First-principles data

According to GGA-PBEsol, tetragonal (P42/nmc) ZrO2 with Ge on 6.25% of the cation sites and uncompensated vacancies on 1.56% of the O sites (stress-free, one quasi-random Zr30Ge2O63 cell) (remark: the same calculation in r2SCAN+rVV10 missed its lab check) has a mean static permittivity (at fixed strain) of 42.4, a lowest principal static permittivity (at fixed strain) of 21.6, a middle principal static permittivity (at fixed strain) of 52.0 and a highest principal static permittivity (at fixed strain) of 53.6. According to ωB97X-D3(BJ), the gas-phase ligand exchange Ir(acac)(cod) + AlH3 → IrH(cod) + AlH2(acac) (acac: acetylacetonate, cod: 1,5-cyclooctadiene) has a transition-state entropy at 298 K and 1 bar (relative to the separated reactants, singlet path, step 2 of 2) of -161.4 J/(mol K) and a zero-point contribution to the transition-state enthalpy (relative to the separated reactants, singlet path, step 2 of 2) of 14.5 kJ/mol. According to r²SCAN, an O atom (bonded to 2 Ga and 2 Zn; to 1 In, 1 Ga and 2 Zn without the defect; 2.13 Å from the defect) at an O vacancy (charge +2; the missing O was bonded to 2 Ga and 1 Zn; nearest metals Zn at 1.6 Å, Ga at 2.3 Å, Ga at 2.3 Å, Ga at 2.6 Å and Ga at 3.2 Å) in amorphous-phase InGaZnO4 (remark: not checked against measurements; a learned potential made the glass; without the cell's charged background, about 0.2 eV higher per unit of positive charge; with the core hole its sign may differ) has an initial-state O 1s binding-energy shift (relative to its element's mean in the defect-free film) of 0.49 eV and an initial-state O 1s binding-energy shift (relative to the same atom without the defect) of 0.27 eV. According to RPBE//rev-vdW-DF2, HI adsorbed on Mo(111) (remark: the same calculation in rev-vdW-DF2 missed its lab check on binding energies) has a harmonic free energy of adsorption at 10 Pa (200 °C) of 0.88 eV, a harmonic free energy of adsorption at 10 Pa (300 °C) of 1.10 eV and a harmonic free energy of adsorption at 10 Pa (400 °C) of 1.32 eV. According to a collision-limit estimate on CCSD(T)//PBE0-D3(BJ), the gas-phase reaction GeF4(NH3) → GeF4 + NH3 (remark: not checked against measurements) has a log10 of an upper bound on the high-pressure rate constant in s⁻¹ (200 °C) of 9.8, a log10 of an upper bound on the high-pressure rate constant in s⁻¹ (300 °C) of 11.1 and a log10 of an upper bound on the high-pressure rate constant in s⁻¹ (400 °C) of 11.9. According to r2SCAN on HSE06 geometries, Sb on Si's site next to interstitial C in diamond cubic Si (Fd-3m) (charge +2, spin 1/2, about Cs symmetry, nucleus: Si with 1 C at 1.85 Å and 3 Si at 2.34 to 2.43 Å, 1.85 Å from the atom with the most spin) (remark: the isotropic part lacks core polarization) has an isotropic ²⁹Si hyperfine coupling a of 24.8 MHz and an axial ²⁹Si hyperfine coupling b (A∥ = a + 2b) of -1.14 MHz. According to r2SCAN+rVV10, tetragonal (P42/nmc) Hf0.5Zr0.5O2:Cr with Cr at a cation-site fraction of 6.25% and compensating V_O at an O-site fraction of 1.56% (cell and ions relaxed to zero stress, single Hf15Zr15Cr2O63 SQS cell) (remark: the tetragonal cell is distorted, and is tetragonal only on average) has a volume per cation site of 33.38 Å³ and a net spin moment of the cell (from a start with parallel spins) of 6 μB. At the PBEsol ΔSCF on r2SCAN+rVV10 geometries level, an O atom (in C5HF6O2; bonded to C, and to Ga of the surface) of reacted hexafluoroacetylacetone (enol) (split into C5HF6O2 (on Ga and O) and H (on O)) on pristine (010) facet of β-phase Ga2O3 (θ = 0.73 nm⁻²) (remark: its lab check passed, but had no case like this; the surface is metastable, as it has a lower form; other products may be lower) shows a core-level O 1s binding energy (from the vacuum level of the adsorbate-free surface, calibrated to one measured line) of 537.48 eV and a core-level O 1s binding-energy shift (relative to the substrate's own line) of 1.06 eV. According to r²SCAN, interstitial F segregated to the Al3Sc(111)/WC-structured TaN(0001) interface with Ta termination of the TaN (A = 0.87 nm² per solute, coincidence lattice of 1:4 surface meshes, azimuthal rotation 0°, TaN strained by -1.6% and -1.6%) (remark: not checked against measurements; an idealized interface, with no sites tried inside the TaN; the host has moments that may be an artifact; the conductor would break within itself first) has a free-surface segregation energy from an interstitial site in bulk Al3Sc (negative if bound) (solute on the Al3Sc fracture surface) of -2.56 eV. At the binary-encounter-Bethe (BEB) theory on Hartree-Fock orbitals with an ωB97M-V threshold level, gaseous ZnCl2(NCMe) (name: (acetonitrile)dichlorozinc) (remark: not checked against measurements) shows a total electron-impact ionization cross section at 12 eV of 0.545 Å², a total electron-impact ionization cross section at 15 eV of 2.40 Å², a total electron-impact ionization cross section at 20 eV of 5.54 Å², a total electron-impact ionization cross section at 30 eV of 10.1 Å², a total electron-impact ionization cross section at 50 eV of 14.0 Å² and a total electron-impact ionization cross section at 70 eV of 14.9 Å². At the transition-state theory on HSE06-D3(BJ)//r2SCAN+rVV10 level, the reaction [C11H19O2]* + HfCp(NMe2)3 → NMe2* + [C11H19O2]Hf(C5H5)(NMe2)2 (HfCp(NMe2)3 = (cyclopentadienyl)tris(dimethylamido)hafnium) at a full inhibitor layer of 2,2,6,6-tetramethyl-3,5-heptanedione (enol) (bound by Hthd + NH2* → C11H19O2* + NH3; 1.7 per nm²), less one molecule per cell, on amorphous Si3N4 with 4.3 NH2 and 4.3 NH per nm² (1.16 nm² cell, gas at 10 Pa) (remark: not checked against measurements; from a constrained structure, not a true saddle; its edge-sharing tetrahedra may be unusually reactive; one patch of a glass that a learned potential made; the reference layer relaxed to a lower form; the slab has a lower form; with estimated vibrations) shows a log10 of the rate constant of the reaction from the adsorbed state in s⁻¹ (250 °C) of -43.1. According to r2SCAN with half a core hole, a hydroxyl's O at interstitial H (charge +1) in amorphous multicomponent oxide with In, Ga and Zn cations in a mole ratio of 1:3:2 (remark: such values missed their lab check; a learned potential made the glass) has a centroid of the O K-edge absorption (over 528 to 548 eV, with 1 eV broadening, calibrated to ZnO's measured peak, highest of 16 sites) of 540.62 eV, a scatter (1σ) of the centroid of the O K-edge absorption (over 16 sites) of 0.26 eV, a shift of the onset of the O K-edge absorption (relative to the same atom without the defect, mean over 16 sites) of 2.06 eV, a shift of the onset of the O K-edge absorption (relative to the same atom without the defect, lowest of 16 sites) of 1.62 eV, a shift of the onset of the O K-edge absorption (relative to the same atom without the defect, highest of 16 sites) of 2.50 eV and a scatter (1σ) of the shift of the onset of the O K-edge absorption (over 16 sites) of 0.29 eV. At the ωB97M-V//r2SCAN+rVV10 level, MgCp2 adsorbed on hydroxylated monoclinic HfO2(-111), with 2.3 terminal OH, 2.3 bridging OH and 2.3 H2O per nm² (not dissociated, surface concentration 0.76E14 cm-2) (remark: not checked against measurements; partly dissociated, with a bond stretched by over 18%; a bond of the surface opens) shows an adsorption energy (negative if bound) of -1.48 eV. According to ωB97M-V//ωB97X-D3(BJ), the gas-phase dissociation La(OMe)3 → La(OMe)2 + OCH3 (remark: not checked against measurements) has a bond dissociation energy at 0 K of 4.66 eV. According to transition-state theory on rev-vdW-DF2//r2SCAN+rVV10, the reaction MoF5* + H2 → MoHF4* + HF on AlN(0001) terminated by 75% Al-NH2 and 25% Al-NH3, following the surface step N-H(s) + MoF6 → N-MoF5(s) + HF (10 Pa gas pressure, 1.00 nm² cell) (remark: not checked against measurements; a lower path may exist; the polar slab has an unscreened field; the precursor's own reaction is doubtful; the reference surface relaxed to a lower form) has a Arrhenius activation energy of the reaction from the adsorbed state (250 °C) of 1.27 eV, a log10 of the rate constant of the reaction from the adsorbed state in s⁻¹ (250 °C) of -2.6 and a log10 of the reaction probability per collision (250 °C) of -15.7. At the r²SCAN level, Co on Si's site in TiSi2 (Fddd) (rich limits set by the pure elements or spontaneous vacancies, ignoring other compounds) (remark: not checked against measurements) shows a solution energy (Ti-rich, Co from bulk Co) of 0.65 eV and a solution energy (Si-rich, Co from bulk Co) of 1.44 eV. According to PBE0-D3(BJ)//ωB97X-D3(BJ), Cl⁻ formation from gaseous CoCl3 by electron-induced ion-pair dissociation, leaving CoCl2⁺ (remark: not checked against measurements) has a thermochemical threshold energy at 0 K of 8.81 eV. At the transition-state theory on HSE06-D3(BJ)//r2SCAN+rVV10 level, the reaction O-H* + Hf(NEtMe)4 → O-Hf(NEtMe)3* + HNEtMe (first ligand exchange) on hydroxylated (-111) surface of monoclinic ZrO2, bearing 4.5 bridging OH groups per square nanometre (1.33 nm² surface cell) (remark: r2SCAN+rVV10 missed its lab check on barriers; crowded by its periodic images) shows a log10 of the rate constant of crossing the barrier in s⁻¹ (from the adsorbed state, 100 °C) of 9.8, a log10 of the rate constant of crossing the barrier in s⁻¹ (from the adsorbed state, 200 °C) of 10.5, a log10 of the rate constant of crossing the barrier in s⁻¹ (from the adsorbed state, 300 °C) of 10.9 and a log10 of the rate constant of crossing the barrier in s⁻¹ (from the adsorbed state, 400 °C) of 11.2. At the optB88-vdW on rev-vdW-DF2 geometries level, an ordered monolayer of the amine C4H11N (R-NH2 → RNH2*, R = butyl) on Cu(111) (clean surface) (packing density 5.21 molecules/nm², 2 per supercell) (remark: this kind of calculation missed its lab check; such changes were mostly too negative; noisy by about 0.05 eV; not every molecule is bonded to the surface) shows a change in work function on coating of -2.04 eV. At the rev-vdW-DF2//r2SCAN+rVV10 level, the reaction Ni(dmpe)* + 2 Cl* → Ni vacancy + NiCl2(dmpe)(g) (dmpe = 1,2-bis(dimethylphosphino)ethane) at a top Ni atom (originally bonded to 5 Cl) on (10-14) surface of NiCl2 (1.44 nm² surface cell) (remark: not checked against measurements; another spin state is close in energy) shows a desorption energy of the etch product of 2.16 eV. At the a collision-limit estimate on r2SCAN-D4//PBE0-D3(BJ) level, the gas-phase reaction SnH3(NH2) → SnH2(NH2) + H (remark: not checked against measurements) shows a log10 of an upper bound on the high-pressure rate constant in s⁻¹ (200 °C) of -15.3, a log10 of an upper bound on the high-pressure rate constant in s⁻¹ (300 °C) of -9.8 and a log10 of an upper bound on the high-pressure rate constant in s⁻¹ (400 °C) of -5.8. According to LAK with a full core hole on r2SCAN geometries, an O atom (neighbours In at 2.03 Å (which has 5 O), In at 2.05 Å (6 O), In at 2.08 Å (6 O)) in amorphous multicomponent oxide with In, Ga and Zn cations in a mole ratio of 3:1:2 (quenched structure 3, no defects, broadening of 1 eV, energy axis shifted so the ZnO peak matches experiment) (remark: such values missed their lab check; a learned potential made the glass) has an onset of the O K-edge absorption (where the cross-section reaches 0.25 Mb) of 531.72 eV, a centroid of the O K-edge absorption (over 528 to 548 eV) of 538.40 eV, a peak energy of the O K-edge absorption (1st of 3 peaks) of 533.7 eV, a peak energy of the O K-edge absorption (2nd of 3 peaks) of 539.0 eV and a peak energy of the O K-edge absorption (3rd of 3 peaks) of 544.8 eV. At the r2SCAN+rVV10 level, MoCl5 adsorbed on a full inhibitor layer of aniline (bound by aniline + OH* → C6H6N* + H2O; 2.7 per nm²), less one molecule per cell, on amorphous TiO2 with 4.1 OH/nm² (1.46 nm² supercell) (remark: not checked against measurements; one patch of a glass that a learned potential made) shows a molecular adsorption energy (negative if bound) of -1.81 eV. According to transition-state theory on optB88-vdW//r2SCAN+rVV10, the reaction Ru(PhEt)(Et-chd) → Ru(PhEt)* + Et-chd* (Ru(PhEt)(Et-chd) = (1-ethyl-1,4-cyclohexadiene)(ethylbenzene)ruthenium) at a full inhibitor layer of acetylacetone (enol) (bound by Hacac → C5H7O2* + ½ H2; 2.5 per nm²), less one molecule per cell, on bare (0001) face of ruthenium (10 Pa gas pressure, 1.57 nm² cell) (remark: not checked against measurements; from a constrained structure, not a true saddle; the inhibitors move aside, over an unknown barrier; with estimated vibrations) has a log10 of the rate constant of the reaction from the adsorbed state in s⁻¹ (250 °C) of -11.3. At the DD-r2SCAN level, zinc on the lanthanum site in hexagonal La2O3 (P-3m1) (net magnetization 0 μB (q = -1), 1 μB (q = -2)) (remark: one charge is never the lowest (negative U); such values missed their lab check) shows a vertical photoionization energy (electron release from charge -2) of 2.26 eV. According to HSE06 on r2SCAN geometries, a hydroxyl's O at interstitial H (charge +1) in amorphous In-Ga-Zn oxide (In:Ga:Zn = 4:1:1) (remark: such values missed their lab check; a learned potential made the glass; some sites aren't minima in HSE06; some sites include a lasting rearrangement of the glass) has a size of the quadrupole coupling C_Q of ¹⁷O (mean over the 5 sites where it's bonded to 3 In) of 5.08 MHz. At the r2SCAN+rVV10 level, the reaction O-H* + Ta(NMe2)5 → O-Ta(NMe2)4* + HNMe2 (Ta(NMe2)5 = pentakis(dimethylamido)tantalum) at a full inhibitor layer of (dimethylamino)trimethylsilane (bound by SiMe3(NMe2) + H* → SiC3H9* + C2H7N; 2.8 per nm²), less one molecule per cell, on amorphous SiO2 with 4.1 OH/nm² (1.45 nm² supercell) (remark: one patch of a glass that a learned potential made; the slab has a lower form) shows a reacting H-N distance at the transition state of 1.08 Å, a reacting Ta-O distance at the transition state of 3.12 Å, a reacting O-H distance at the transition state of 1.50 Å and a reacting Ta-N distance at the transition state of 2.38 Å. According to r2SCAN+rVV10, Cr adatom on free-standing 1H-WS2 monolayer with a WS_3 vacancy cut from the upper face, one W removed with three of its S neighbours (adatom site after deposition from below) has a Bader charge of Cr of 0.96 e, a Hirshfeld moment of Cr of 2.75 μB, a net spin moment of 2 μB, a shortest Cr-S distance of 2.27 Å and a shortest Cr-W distance of 2.88 Å. At the r²SCAN level, wurtzite Al0.75Sc0.25N with Y on 8.33% of the cation sites ((0001) film at -3% biaxial strain, one quasi-random Al32Sc12Y4N48 cell, uniform polarization reversal through the layered hexagonal structure) shows a spontaneous polarization (half the charge switched along c) of 126.9 μC/cm². According to HSE06 (partly with r2SCAN force constants) + T-matrix and Boltzmann transport, magnesium on the carbon site in 4H-CSi (4H, C k site, neutral charge state, off-site Mg (interstitial–vacancy-like), defect concentration 1×10²⁰ cm⁻³, 300 K, RTA) (remark: the same calculation in r2SCAN missed its lab check; from a small supercell, whose images affect the defect strongly) has a phonon frequency (below which 50% of the heat is carried) of 2.4 THz and a phonon mean free path (below which 50% of the heat is carried) of 2900 nm. According to CCSD(T)//ωB97X-D3(BJ), the gas-phase dissociative electron attachment e⁻ + c-Si5H10 → H9Si5⁻ (SMILES [SiH]1[SiH2][SiH2][SiH2][SiH2]1) + H (parent molecule: cyclopentasilane) (remark: not checked against measurements) has a thermochemical threshold energy at 0 K of 1.22 eV. At the r2SCAN+rVV10 level, one Ru atom on free-standing pristine graphene, at 2% biaxial tension (where it lands) (remark: this method missed its lab check) shows a distance from the sheet's mid-plane of 1.70 Å.